Simulation summary

## Mn3InC (Pm-3m), (1 0 0) facet
RPBE results
adsorption energy of C by RPBE: 1.29 eV

## RbPt4Si4 (I4/m), (100) surface
RPBE results
adsorption energy of C by RPBE: 2.695 eV
adsorption energy of CH3 by RPBE: -0.01 eV
adsorption energy of C less that of CH3 by RPBE: 2.71 eV

## Cu2CdSiSe4 (I-42m), (0 0 1) facet
RPBE results
adsorption energy of C by RPBE: 4.62 eV

## Sr2PtZn3 (Fmmm), (1 1 1) facet
RPBE results
adsorption energy of C by RPBE: 3.20 eV